PBEsol predicts that ZrTa5 [P2/m] has a density of electronic states g(E) within roughly 0.4 eV on either side of the Fermi level of 1.393 states/eV per atom and a maximum zone-centre vibrational frequency of the computational cell of 182.6 1/cm.

r2SCAN predicts that PtGaGe [F-43m] has a density of electronic states g(E) within roughly 0.4 eV on either side of the Fermi level of 0.299 states/eV per atom.

HSE06 gives the V-Mn-Ir-Ru compound V4Mn2Ir5Ru [I4/mmm] (remark: doubtful: it relaxed to a cell whose proportions differ from the given one's by over 8%) a density of electronic states g(E) within roughly 0.4 eV on either side of the Fermi level of 0.455 states/eV per atom, a spin polarization near E_F of 85.22 %, a maximum atom-resolved spin moment of 4.245 μB and a ΔH_mix relative to V2MnRu3 (P4/mmm) and V2MnIr3 (P4/mmm) of -8.042 meV atom⁻¹.

HSEsol predicts that Ca2Ru4Ge2AsP [Amm2] has a density of electronic states g(E) within roughly 0.4 eV on either side of the Fermi level of 0.326 states/eV per atom, a Voigt–Reuss–Hill shear modulus of 79.72 GPa, a Young's modulus E in the Hill approximation of 198.5 GPa, a maximum zone-centre vibrational frequency of the computational cell of 401.3 1/cm, a ν_H of 0.245 and a polycrystalline longitudinal sound velocity of 5.713 km/s.

TM gives the Y-Pd-Ag compound Y3PdAg2 [C2/m] a density of electronic states g(E) within roughly 0.4 eV on either side of the Fermi level of 0.735 states/eV per atom.

r2SCAN predicts that platinum aluminum gallium germanide (Pt4Al3GaGe4) [P-43m] (remark: doubtful) has a density of electronic states g(E) within roughly 0.4 eV on either side of the Fermi level of 0.291 states/eV per atom.

HISS gives the Rh-Fe-Ga compound Rh2FeGa [P4/mmm] a density of electronic states g(E) within roughly 0.4 eV on either side of the Fermi level of 0.209 states/eV per atom, a spin polarization near E_F of 4.74 % and a maximum atom-resolved spin moment of 3.680 μB.

r2SCAN gives strontium ruthenium phosphide (SrRuP) [P4/nmm] a density of electronic states g(E) within roughly 0.4 eV on either side of the Fermi level of 0.510 states/eV per atom.

rVV10 predicts that Pt4S3Se2Te3 [P3m1] (remark: doubtful) has a density of electronic states g(E) within roughly 0.4 eV on either side of the Fermi level of 0.553 states/eV per atom.

PBEsol predicts that the Nb-Rh-Ni compound NbRhNi4 [F-43m] has a density of electronic states g(E) within roughly 0.4 eV on either side of the Fermi level of 1.192 states/eV per atom, a Voigt–Reuss–Hill shear modulus of 121.9 GPa, a Young's modulus E in the Hill approximation of 315.2 GPa, an elastic stiffness c11 of 410.3 GPa, an elastic stiffness c12 of 175.3 GPa and an elastic stiffness c44 of 124.9 GPa.

HSE06 predicts that fluorite-type LuH2 [Fm-3m] has a density of electronic states g(E) within roughly 0.4 eV on either side of the Fermi level of 0.160 states/eV per atom.

PBEsol predicts that lutetium aluminum oxide (Lu3AlO) [Pm-3m] has a density of electronic states g(E) within roughly 0.4 eV on either side of the Fermi level of 0.597 states/eV per atom and a maximum zone-centre vibrational frequency of the computational cell of 440.9 1/cm.

HSE06 gives NbIr3 [Pm-3m] a density of electronic states g(E) within roughly 0.4 eV on either side of the Fermi level of 0.256 states/eV per atom.

optB86b-vdW predicts that the Cr-Ni compound CrNi5 [Cmmm] has a density of electronic states g(E) within roughly 0.4 eV on either side of the Fermi level of 1.503 states/eV per atom, a spin polarization near E_F of 21.09 % and a maximum atom-resolved spin moment of 1.235 μB.

r2SCAN gives Cd4Te3O [P-43m] a density of electronic states g(E) within roughly 0.4 eV on either side of the Fermi level of 0.297 states/eV per atom and a ΔH_mix relative to CdTe (F-43m) and CdO (F-43m) of 121.9 meV atom⁻¹.

r2SCAN predicts that the Fe-Pb compound FePb2 [Fmmm] (remark: doubtful: the cell isn't fully relaxed) has a density of electronic states g(E) within roughly 0.4 eV on either side of the Fermi level of 0.614 states/eV per atom and a maximum atom-resolved spin moment of 2.987 μB.

PBEsol predicts that CuFePtNi3 [P4mm] has a density of electronic states g(E) within roughly 0.4 eV on either side of the Fermi level of 1.123 states/eV per atom, a spin polarization near E_F of -39.16 %, a maximum zone-centre vibrational frequency of the computational cell of 286.7 1/cm and a maximum atom-resolved spin moment of 2.698 μB.

r2SCAN predicts that cadmium mercury oxide (CdHg3O4) [Pm-3m] has a density of electronic states g(E) within roughly 0.4 eV on either side of the Fermi level of 0.266 states/eV per atom and a maximum zone-centre vibrational frequency of the computational cell of 337.1 1/cm.

r2SCAN predicts that the Mg-Cu-Al-Zn compound Mg8Cu2AlZn [P422] (under uniaxial strain of +1% in the [001] direction) has a density of electronic states g(E) within roughly 0.4 eV on either side of the Fermi level of 0.339 states/eV per atom, an energy difference ΔE with respect to the unstrained lattice of 0.620 meV atom⁻¹ and an axial stress under uniaxial loading (tensile positive) of 0.999 GPa.

PBEsol predicts that the Ta-Nb-Co-Al compound TaNbCo6Al4 [I4/mmm] ((001) in-plane biaxial strain of -2.25%) has a density of electronic states g(E) within roughly 0.4 eV on either side of the Fermi level of 0.540 states/eV per atom, an energy difference ΔE with respect to the unstrained lattice of 14.45 meV atom⁻¹ and a mean biaxial stress (tension positive) of -8.736 GPa.

PBEsol gives Ba2Ag2S3O [Fmmm] a density of electronic states g(E) within roughly 0.4 eV on either side of the Fermi level of 0.358 states/eV per atom, a Voigt–Reuss–Hill shear modulus of 28.27 GPa, a Young's modulus E in the Hill approximation of 73.29 GPa, a maximum zone-centre vibrational frequency of the computational cell of 390.2 1/cm, a ν_H of 0.296 and a polycrystalline longitudinal sound velocity of 4.250 km/s.

r²SCAN+D3(BJ)-ATM predicts that La2Sc3P4As [Imm2] has a density of electronic states g(E) within roughly 0.4 eV on either side of the Fermi level of 0.119 states/eV per atom and a ΔH_mix relative to La5P4As (Immm) and Sc5P4As (Immm) of 137.1 meV atom⁻¹.

optB86b-vdW predicts that barium indium gallium silicide (Ba4InGa5Si2) [Imm2] has a density of electronic states g(E) within roughly 0.4 eV on either side of the Fermi level of 0.560 states/eV per atom.

rev-vdW-DF2 predicts that barium indium gallium oxide (Ba6InGaO10) [I-42m] ((001) in-plane biaxial strain of +3%, no out-of-plane cell relaxation) has a density of electronic states g(E) within roughly 0.4 eV on either side of the Fermi level of 1.121 states/eV per atom.

PBEsol predicts that platinum aluminum gallium germanide (Pt4AlGa3Ge4) [P-43m] (under uniaxial strain of +1% in the [001] direction) has a density of electronic states g(E) within roughly 0.4 eV on either side of the Fermi level of 0.312 states/eV per atom, an energy difference ΔE with respect to the unstrained lattice of 0.334 meV atom⁻¹ and an axial stress under uniaxial loading (tensile positive) of 0.588 GPa.

r²SCAN+D3(BJ)-ATM predicts that the Hf-Sc-Ta-Ga compound HfSc3Ta4Ga4 [I4mm] (under uniaxial strain of -3% in the [100] direction) has a density of electronic states g(E) within roughly 0.4 eV on either side of the Fermi level of 0.660 states/eV per atom and an axial stress under uniaxial loading (tensile positive) of -8.555 GPa.

LDA predicts that the Ta-V-W-Ru compound Ta5V3W2Ru2 [I4mm] has a density of electronic states g(E) within roughly 0.4 eV on either side of the Fermi level of 0.681 states/eV per atom.

HSEsol predicts that Pt5Se6Te4 [P3m1] (under uniaxial strain of +2.25% in the [11-20] direction, other dimensions fixed) has a density of electronic states g(E) within roughly 0.4 eV on either side of the Fermi level of 0.260 states/eV per atom.

HSE12s predicts that the Zr-Ag-Al compound ZrAgAl [Amm2] has a density of electronic states g(E) within roughly 0.4 eV on either side of the Fermi level of 0.526 states/eV per atom.

SG4 gives Mg3GeO [Imma] (remark: doubtful) a density of electronic states g(E) within roughly 0.4 eV on either side of the Fermi level of 0.096 states/eV per atom.

HSEsol gives LaRh2ZnIn2 [Cccm] (remark: doubtful) a density of electronic states g(E) within roughly 0.4 eV on either side of the Fermi level of 0.473 states/eV per atom.

LDA gives Zr3Ti6CN2 [C2/m] a density of electronic states g(E) within roughly 0.4 eV on either side of the Fermi level of 0.715 states/eV per atom.